Formula; Symmetry; System; Theory; Remark; Result
ordered W₀.₂₅Mo₀.₇₅S₂; -; isolated sheet, uniaxial Δa/a0 = +4.5% at fixed transverse dimensions, with a the shortest lattice vector; Stillinger-Weber (force field); -; "strain-induced change in total energy 18.11 meV atom⁻¹; in-plane uniaxial stress (+ tensile, − compressive) 4.375 N/m"
triclinic VAsO₅; P1̄, no. 2; biaxial ε∥ = +2%, (001) plane; MACE-MPA-0+D3(BJ) (machine-learned potential); -; "strain-induced change in total energy 4.449 meV atom⁻¹; mean biaxial stress (tension positive) 2.242 GPa"
FeAsS; P21/c; -2% biaxial strain in the (100) plane; PET-OMat-S (machine-learned potential); -; "strain-induced change in total energy 14.82 meV atom⁻¹; mean biaxial stress (tension positive) -8.494 GPa"
wurtzite GaAs; -; biaxial ε∥ = -1.2%, (0001) plane; LDA; -; "strain-induced change in total energy 3.547 meV atom⁻¹; mean biaxial stress (tension positive) -2.196 GPa"
rock-salt TiC; -; uniaxial [001] strain of -1%; MEAM (force field); -; "strain-induced change in total energy 1.695 meV atom⁻¹; axial stress under uniaxial loading (tensile positive) -5.088 GPa"
orthorhombic ordered Sn₀.₅Ge₀.₂₅Si₀.₂₅; Pmm2, no. 25; uniaxial [001] strain of -1%; MACE-MPA-0 (machine-learned potential); -; "strain-induced change in total energy 0.299 meV atom⁻¹; axial stress under uniaxial loading (tensile positive) -0.345 GPa"
ReMoS₄; -; isolated sheet, uniaxial strain εxx = -0.5%, x ∥ shortest lattice vector; MACE-MPA-0 (machine-learned potential); -; "strain-induced change in total energy 0.239 meV atom⁻¹; in-plane uniaxial stress (+ tensile, − compressive) -0.511 N/m"
monoclinic NiPt₅Co₂Si₈; Cm, no. 8; uniaxial [100] strain of -1%; MACE-MPA-0 (machine-learned potential); -; "strain-induced change in total energy 0.703 meV atom⁻¹; axial stress under uniaxial loading (tensile positive) -1.594 GPa"
hexagonal Ta₂CN; P6̄m2, no. 187; uniaxial [0001] strain of +2.4%; SevenNet-0 (machine-learned potential); -; "strain-induced change in total energy 9.862 meV atom⁻¹; axial stress under uniaxial loading (tensile positive) 11.40 GPa"
monoclinic ordered Hf₃Ta₀.₅Nb₀.₅C₄; C2/m, no. 12; biaxial ε∥ = -4.5%, (001) plane; SevenNet-0 (machine-learned potential); -; "strain-induced change in total energy 73.46 meV atom⁻¹; mean biaxial stress (tension positive) -22.31 GPa"
monoclinic ordered Hf₀.₁₂₅Ti₀.₈₇₅Si; Pm, no. 6; uniaxial [010] strain of +1%; MACE-MPA-0 (machine-learned potential); -; "strain-induced change in total energy 0.874 meV atom⁻¹; axial stress under uniaxial loading (tensile positive) 1.872 GPa"
tetragonal perovskite NbKO₃; -; biaxial ε∥ = +0.75%, (001) plane; PBE; -; "strain-induced change in total energy 1.313 meV atom⁻¹; mean biaxial stress (tension positive) 2.000 GPa"
orthorhombic ordered Zr₀.₅Ti₀.₅O₂; Cmmm, no. 65; biaxial ε∥ = +0.5%, (001) plane; rigid-ion Morse (force field); -; "strain-induced change in total energy 0.831 meV atom⁻¹; mean biaxial stress (tension positive) 2.276 GPa"
orthorhombic SiO₂; Ima2, no. 46; +3% shear, axes [001] and [100]; Vashishta (force field); -; "strain-induced change in total energy 0.631 meV atom⁻¹; shear stress 0.394 GPa"
monoclinic ordered Zr₀.₂₅Ti₀.₇₅O₂; P2/m, no. 10; biaxial ε∥ = -3%, (010) plane; r²SCAN; -; "strain-induced change in total energy 24.52 meV atom⁻¹; mean biaxial stress (tension positive) -12.30 GPa"
rhombohedral ordered Ge₀.₇₅Si₀.₂₅; R3̄m, no. 166; +3% shear, axes [112̄0] and [11̄00]; Tersoff (force field); -; "strain-induced change in total energy 3.706 meV atom⁻¹; shear stress 1.797 GPa"
HfZrNbSe6; -; sheet, +1.5% biaxial strain in its plane; PBE; -; "strain-induced change in total energy 4.290 meV atom⁻¹; mean normal membrane stress (tension positive) 1.146 N/m"
rhombohedral Ti₈C₅; R3̄m, no. 166; biaxial ε∥ = -3.6%, (0001) plane; PET-OMat-S (machine-learned potential); -; "strain-induced change in total energy 42.62 meV atom⁻¹; mean biaxial stress (tension positive) -16.13 GPa"
orthorhombic CoFe₃; Cmmm, no. 65; under uniaxial strain of +3% in the [010] direction, other dimensions fixed; MEAM (force field); -; "strain-induced change in total energy 9.770 meV atom⁻¹; axial stress under uniaxial loading (tensile positive) 8.717 GPa"
tetragonal ordered In₀.₅Al₀.₅Sb; I4̄2d, no. 122; biaxial ε∥ = +1%, (001) plane; PET-MAD-S 1.6+D3(BJ) (machine-learned potential); -; "strain-induced change in total energy 1.196 meV atom⁻¹; mean biaxial stress (tension positive) 0.606 GPa"
trigonal Sn₂NbS₃Se₃; P3m1, no. 156; biaxial ε∥ = -3%, (0001) plane; LDA; doubtful: it includes the strain energy of another functional's geometry; strain-induced change in total energy 12.21 meV atom⁻¹
BaSrHfTiO6; P4/nmm; -1.5% biaxial strain in the (001) plane; CHGNet 0.3.0 (machine-learned potential); -; "strain-induced change in total energy 6.310 meV atom⁻¹; mean biaxial stress (tension positive) -5.049 GPa"
2H-WSe₂; -; biaxial ε∥ = +1.6%, (0001) plane; PBE+D3(BJ); -; "strain-induced change in total energy 7.001 meV atom⁻¹; mean biaxial stress (tension positive) 3.508 GPa"
trigonal Zr₂NbO₆; P3̄m1, no. 164; biaxial ε∥ = +3.6%, (0001) plane; PBEsol; -; "strain-induced change in total energy 21.83 meV atom⁻¹; mean biaxial stress (tension positive) 9.043 GPa"
rhombohedral Sb₂Te₃; R3̄m, no. 166; +2% biaxial strain in (0001), no Poisson relaxation; r2SCAN+D3(BJ); -; "strain-induced change in total energy 7.412 meV atom⁻¹; mean biaxial stress (tension positive) 1.777 GPa"
trigonal Zn₂Cd₃MgO₆; P3m1, no. 156; +1.12% shear, axes [112̄0] and [11̄00]; MACE-MPA-0+D3(BJ) (machine-learned potential); -; "strain-induced change in total energy 0.148 meV atom⁻¹; shear stress 0.298 GPa"
rhombohedral ordered Cd₀.₄Zn₀.₆S₀.₆Se₀.₄; R3m, no. 160; uniaxial [0001] strain of +3%; LDA; -; "strain-induced change in total energy 6.028 meV atom⁻¹; axial stress under uniaxial loading (tensile positive) 2.926 GPa"
tetragonal ZrCeBa₂O₆; P4/mmm, no. 123; uniaxial [110] strain of +2.4%; SevenNet-0 (machine-learned potential); -; "strain-induced change in total energy 5.379 meV atom⁻¹; axial stress under uniaxial loading (tensile positive) 4.246 GPa"
orthorhombic ordered Ba₀.₅Ca₀.₅TiO₃; Amm2, no. 38; +2% biaxial strain in (001), no Poisson relaxation; rigid-ion Morse (force field); doubtful; "strain-induced change in total energy 11.64 meV atom⁻¹; mean biaxial stress (tension positive) 7.322 GPa"
monoclinic Ni₂PtCoSi₄; Pm, no. 6; biaxial ε∥ = +1%, (010) plane; PET-OMat-S (machine-learned potential); -; "strain-induced change in total energy 0.994 meV atom⁻¹; mean biaxial stress (tension positive) 1.262 GPa"
orthorhombic Zn₃Mg₄O₇; Imm2, no. 44; biaxial ε∥ = +3%, (010) plane; PBE; -; "strain-induced change in total energy 11.97 meV atom⁻¹; mean biaxial stress (tension positive) 6.217 GPa"
trigonal SnZrSe₄; P3̄m1, no. 164; biaxial ε∥ = +1%, (0001) plane; r2SCAN+D3(BJ); -; "strain-induced change in total energy 2.075 meV atom⁻¹; mean biaxial stress (tension positive) 1.311 GPa"